Simulation summary

oxygen vacancy (V_O) close to the interface between amorphous Al<sub>2</sub>O<sub>3</sub> and amorphous InGaZnO<sub>4</sub> (0.4 Å into the amorphous Al2O3 from interface 2, total charge 0, reaction: the O vacancy + H2 → 2 H on its cations) was studied in r2SCAN+rVV10 (remark: one path at one site in one model; the H2 is bound to the site; the start is hardly a minimum; not checked against measurements), where its ΔE<sub>IS</sub> vs. neutral site + H<sub>2</sub>(g) equals 1.19 eV.

Within RPBE, oxygen vacancy (V_O) close to the interface between amorphous HfO<sub>2</sub> and amorphous InGaZn<sub>4</sub>O<sub>7</sub> (6.7 Å into the amorphous InGaZn4O7 from interface 1, total charge 0, reaction: the O vacancy + H2 → 2 H on its cations) (remark: one path at one site in one model; not checked against measurements) is found to have a ΔE<sub>IS</sub> vs. neutral site + H<sub>2</sub>(g) of 0.96 eV, an energy at the top of the minimum-energy path relative to the unreacted neutral site and isolated H<sub>2</sub> of 2.55 eV and a relative energy of the final state (zero: separated neutral site and H<sub>2</sub> gas molecule) of 1.88 eV.

Within HISS, an O vacancy near the interface of amorphous SiO2 on amorphous InGaZnO4 (5.5 Å into the amorphous SiO2 from interface 1, total charge 0, reaction: Si-Si + H2 → Si-H + H-Si) (remark: one path at one site in one model; may include a change elsewhere in the stack; not checked against measurements) is found to have a ΔE<sub>IS</sub> vs. neutral site + H<sub>2</sub>(g) of -0.01 eV, an energy at the top of the minimum-energy path relative to the unreacted neutral site and isolated H<sub>2</sub> of 2.42 eV and a relative energy of the final state (zero: separated neutral site and H<sub>2</sub> gas molecule) of -0.51 eV.

oxygen vacancy (V_O) close to the interface between amorphous HfO<sub>2</sub> and amorphous In<sub>2</sub>O<sub>3</sub> (1.0 Å into the amorphous HfO2 from interface 1, total charge 0, reaction: the O vacancy + H2 → 2 H on its cations) was studied in RPBE (remark: one path at one site in one model; an end point may not be fully relaxed; may include a change elsewhere in the stack; not checked against measurements), where its ΔE<sub>IS</sub> vs. neutral site + H<sub>2</sub>(g) equals 1.52 eV.

a regular Al-O bond near the interface of Al2O3 on GaN(0001) (1.6 Å into the amorphous Al2O3 from interface 1, the Ga face, (0001), of GaN against Al2O3, total charge 0, reaction: among the atoms of Al-O + H2, a step that breaks Ga-O, O-Al and H-H and forms Ga-H and O-H) was studied in HISS (remark: one path at one site in one model; not checked against measurements), where its ΔE<sub>IS</sub> vs. neutral site + H<sub>2</sub>(g) equals 0.86 eV and its relative energy of the final state (zero: separated neutral site and H<sub>2</sub> gas molecule) equals 1.23 eV.

Within RPBE, an O vacancy near the interface of amorphous HfO2 on amorphous SiO2 (5.4 Å into the amorphous SiO2 from interface 1, total charge 0, reaction: Si-Si + H2 → Si-H + H-Si) (remark: one path at one site in one model; not checked against measurements) is found to have a ΔE<sub>IS</sub> vs. neutral site + H<sub>2</sub>(g) of 0.05 eV and an energy at the top of the minimum-energy path relative to the unreacted neutral site and isolated H<sub>2</sub> of 3.58 eV.

host Ga-O bond close to the interface of an amorphous HfO<sub>2</sub> film on amorphous InGa<sub>3</sub>Zn<sub>2</sub>O<sub>8</sub> (1.6 Å into the amorphous InGa3Zn2O8 from interface 2, total charge 0, reaction: among the atoms of Ga-O + H2, a step that breaks Ga-O, In-O, In-O, Hf-O, Hf-H and H-H and forms In-H, O-Hf and O-H) was studied in HSE06 (remark: one path at one site in one model; the reactants have a lower arrangement; not checked against measurements), where its ΔE<sub>IS</sub> vs. neutral site + H<sub>2</sub>(g) equals 0.92 eV.

Within r2SCAN+rVV10, a regular Al-O bond near the interface of amorphous Al2O3 on amorphous InGa3Zn2O8 (0.1 Å into the amorphous InGa3Zn2O8 from interface 1, total charge 0, reaction: among the atoms of Al-O + H2, a step that breaks In-O and H-H and forms In-H, Zn-O and O-H) (remark: one path at one site in one model; not checked against measurements) is found to have a ΔE<sub>IS</sub> vs. neutral site + H<sub>2</sub>(g) of 1.15 eV and a relative energy of the final state (zero: separated neutral site and H<sub>2</sub> gas molecule) of 2.07 eV.

a near-interface oxygen vacancy at the Al<sub>2</sub>O<sub>3</sub>/In<sub>0.5</sub>Ga<sub>0.5</sub>As(001) interface with cation termination (0.1 Å into the In0.5Ga0.5As from interface 1, the upper cation-terminated (001) face of In0.5Ga0.5As against Al2O3, total charge 0, reaction: the O vacancy + H2 → 2 H on its cations) was studied in r2SCAN (remark: one path at one site in one model; an end point may not be fully relaxed; not checked against measurements), where its ΔE<sub>IS</sub> vs. neutral site + H<sub>2</sub>(g) equals 0.01 eV and its energy at the top of the minimum-energy path relative to the unreacted neutral site and isolated H<sub>2</sub> equals 1.99 eV.

host In-O bond close to the interface of an amorphous Al<sub>2</sub>O<sub>3</sub> film on amorphous In<sub>3</sub>GaZn<sub>2</sub>O<sub>8</sub> (1.7 Å into the amorphous In3GaZn2O8 from interface 1, total charge 0, reaction: In-O + H2 → In-H + H-O) was studied in r2SCAN (remark: one path at one site in one model; may include a change elsewhere in the stack; not checked against measurements), where its ΔE<sub>IS</sub> vs. neutral site + H<sub>2</sub>(g) equals 0.88 eV and its energy at the top of the minimum-energy path relative to the unreacted neutral site and isolated H<sub>2</sub> equals 1.39 eV.

an O vacancy near the interface of nitrided SiO2 on Si(001) (1.1 Å into the Si from interface 1, total charge 0, reaction: Si-Si + H2 → Si-H + H-Si) was studied in r2SCAN+rVV10 (remark: one path at one site in one model; not checked against measurements), where its ΔE<sub>IS</sub> vs. neutral site + H<sub>2</sub>(g) equals 0.45 eV, its energy at the top of the minimum-energy path relative to the unreacted neutral site and isolated H<sub>2</sub> equals 2.26 eV and its relative energy of the final state (zero: separated neutral site and H<sub>2</sub> gas molecule) equals 0.69 eV.

Within r2SCAN+rVV10, an O vacancy in the near-interface region of SiO<sub>2</sub> on strained Si<sub>0.75</sub>Ge<sub>0.25</sub>(001) (matched to Si) (5.7 Å into the amorphous SiO2 from interface 1, total charge 0, reaction: Si-Si + H2 → Si-H + H-Si) (remark: one path at one site in one model; not checked against measurements) is found to have a ΔE<sub>IS</sub> vs. neutral site + H<sub>2</sub>(g) of 0.46 eV, an energy at the top of the minimum-energy path relative to the unreacted neutral site and isolated H<sub>2</sub> of 2.14 eV and a relative energy of the final state (zero: separated neutral site and H<sub>2</sub> gas molecule) of -1.21 eV.